Computed values

Compound & Symmetry & System & Theory & Remark & Energy relative to the Cm order with 46% unlike pairs [meV/atom] \\
\hline
indium gallium aluminum phosphide In$_2$GaAlP$_4$ & P1, triclinic & P1 order with 58% unlike pairs & PBE & doubtful: it includes the strain energy of another functional's geometry & -8.700 \\
monoclinic ordered AlP$_{0.375}$As$_{0.625}$ & Cm, No. 8 & Cm-type order, 33% pairs of dissimilar atoms & GFN1-xTB (tight binding) & - & 4.177 \\
triclinic Al$_{2}$GaInSb$_{4}$ & P1, No. 1 & P1-type order, 58% pairs of dissimilar atoms & HSEsol & doubtful: it includes the strain energy of another functional's geometry & -0.483 \\
triclinic In$_{4}$NPAs$_{2}$ & P1, No. 1 & P1-type order, 50% pairs of dissimilar atoms & r2SCAN & - & -9.415 \\